At the PBEsol on r2SCAN+rVV10 geometries level, a free-standing Hf0.5Zr0.5O2 slab (parent phase: monoclinic P21/c, orientation: (-111), cation layers: 6) (Hf and Zr in alternate planes, 2×1 cell, bare, doped with 2 Y for Hf and 1 O vacancy per 88 Å² cell, dopants in the outermost cation layer) (remark: not checked against measurements) shows a solution energy relative to bixbyite Y2O3 and monoclinic HfO2 of -0.398 eV per Y and a dopant-induced shift in the vacuum-level step ΔE_vac (dopant side minus far side) of -0.51 eV.